First-principles data

Formula  Space group  Method  Result
PtS3Sn  R-3, No. 148  HSE06  calculated minimum direct band gap 0.51 eV
(30-31)-oriented alpha2-AlTi3 surface  -  r²SCAN  E_vac − EF 3.88 eV